Computed values

Compound, System, Functional, Remark, A_iso(¹⁷⁷Hf) [MHz], Dipolar ¹⁷⁷Hf hyperfine coupling constant T (A∥ = a_iso + 2T) [MHz]
baddeleyite-type hafnium dioxide, "Sn(Hf)-O(i) associate, charge -1, spin 1/2, about C1 symmetry, nucleus: Hf with 8 O at 2.06 to 2.32 Å, 2.1 Å from the atom with the most spin", DD-PBE0 on HSE06 geometries, this charge is never the stable one; the isotropic part lacks core polarization, -25.8, -0.58